compound; space group; system; functional; result
GeSe; -; Al-on-Ge substitution (Al(Ge)) in a sheet, in-plane εxx = εyy = +0.75%, 1/16 substitution; DFT-LDA; substitutional energy -0.51 eV
PbSnSeTe(11-20); R3m; 4.4 Å thin film; HSEsol; E_vac − E_CBM 3.41 eV
Hg2SSe(10-10); P63mc; 7.5 Å thin film; DFT (PBE); "mean nearest-neighbour distance 2.544 Å; slab thickness between the outermost nuclei 6.682 Å; shortest interatomic contact 2.431 Å"
In4Se3S; Cm; free-standing 2D crystal, 2-layer stack; DFT-LDA; computed Eg 1.04 eV